DFT results

compound	case	method	remark	isotropic ¹¹⁵In hyperfine coupling a [MHz]	axial ¹¹⁵In hyperfine coupling b (A∥ = a + 2b) [MHz]
cubic indium oxide	Mg incorporated on the In sublattice next to Mg incorporated on the In sublattice, charge -1, spin 1/2, on the In site with 6 O at a mean 2.18 Å and the In site with 6 O at a mean 2.19 Å, about C1 symmetry, nucleus: In with 6 O at 2.12 to 2.27 Å, 2.27 Å from the atom with the most spin	r2SCAN on HSE06 geometries	this charge is never the stable one; the isotropic part lacks core polarization	-66.7	-2.81